FeCoGaGe [P4/nmm], 1 + 1 superlattice by MACE-MPA-0 (machine-learned potential) -> shear modulus (Hill average) 62.63 GPa, Young's modulus (Hill average) 167.5 GPa, Poisson's ratio (Hill average) 0.338, longitudinal speed of sound in a polycrystal 5.346 km/s, transverse speed of sound in a polycrystal 2.647 km/s, elastic Debye temperature 387.0 K